Calculated properties

Q: What does r2SCAN with HSE06 band edges give for C on N's site in InAl3N4 [Cm] (site 2a at 0.69 0 0.69)?
A: The unpaired electrons (charge +1) is 2, the unpaired electrons (charge 0) is 1 and the unpaired electrons (charge -1) is 0.00.

Task: estimate the r2SCAN with HSE06 band edges result for a N-for-O substitution (N_O) in pyrochlore scandium disilicate (Wyckoff site 8a, x = 0.12, y = 0.12, z = 0.12).
Answer: unpaired electrons (charge +2) 1, unpaired electrons (charge +1) 0.00 and unpaired electrons (charge -1) 0.00

Task: estimate the r2SCAN with HSE06 band edges result for a Be-for-B substitution (Be_B) in monoclinic MgSrB2O5 [P21/c] (4e (0.18, 0.09, 0.43)).
Answer: unpaired electrons (charge +1) 0.00, unpaired electrons (charge 0) 1 and unpaired electrons (charge -1) 0.00

Q: What does r2SCAN+rVV10 with HSE06 band edges give for Mg on Sc's site in Sc2TeS2 [Immm] (remark: further charges may be stable)?
A: The unpaired electrons (charge 0) is 1 and the unpaired electrons (charge -1) is 0.00.